Simulation summary

| crystal | space group | functional | lowest optical phonon frequency at Γ (imaginary shown as negative) [cm^-1] |
|---|---|---|---|
| BaCaSn2O6 | P4/mmm, #123 | r2SCAN | -113.5 |